Computed values

Compound	Symmetry	Case	Theory	Magnitude of the slip vector [Å]
cubic Al	No. 225	1/2[1-10](111) slip	DFT-r2SCAN	2.825